Simulation summary

Formula; Symmetry; Theory; Total magnetic moment per atom [μB per atom]
LiCaN; #131; r2SCAN; 0.00